With r2SCAN+rVV10, we obtain for CsCdPdBr6 (C2) a magnetic moment at the Pd site of 0.51 μB.